Crystal; System; Functional; Remark; Result
phosphorus substituting for silicon with added hydrogen close to the interface between HfO2 and Si(001); d = 3.1 Å into Si, interface 1: upper Si(001)/HfO2; TASK; "one site in one model; one charge is only metastable; its depth differs with its charge; the same calculation in HSE06 missed its lab check"; "transition level above valence band of Si (+2/+1) 2.14 eV; transition level above valence band of Si (+2/0) 1.14 eV; transition level above valence band of Si (0/-2) 1.58 eV"
interstitial O near the interface of HfSiO4 on Si(001); 0.5 Å into the Si from interface 2, the lower (001) face of Si against HfSiO4, bonded to 3 Si at charge +2, bonded to 2 Si at charge -2; HISS; "one site in one model; one charge is only metastable; not converged with the cell's size; its depth differs with its charge; the same calculation in HSE06 missed its lab check"; "transition level above valence band of Si (+2/0) -1.11 eV; transition level above valence band of Si (+1/0) -2.52 eV"
P_Si + H near the SiO2/Si(001) interface (model 3); located in Si, interface 1 at a distance of 3.4 Å; HSE; "one site in one model; one charge is only metastable; this method missed its lab check"; transition level above valence band of Si (+1/0) -0.01 eV
As substituting for Si near the interface between Si4O5N2 and Si(001); d = 1.6 Å from interface 2 into a-Si4O5N2, first shell 1 N / 3 O; r²SCAN; "one site in one model; one charge is only metastable; includes a wider rearrangement of the stack; the same calculation in HSE06 missed its lab check"; transition level above valence band of Si (0/-1) 0.81 eV
near-interface V_O in a Hf0.5Zr0.5O2/SiO2/Si(001) heterostructure; 0.1 Å into a-Hf0.5Zr0.5O2 from interface 2 (first SiO2-Hf0.5Zr0.5O2 interface); r²SCAN; "one site in one model; the defect moves or rebonds away from this site; includes a wider rearrangement of the stack; a lower state of another sort isn't counted; a lower structure may be missing; the same calculation in HSE06 missed its lab check"; transition level above valence band of Si (+2/0) 0.42 eV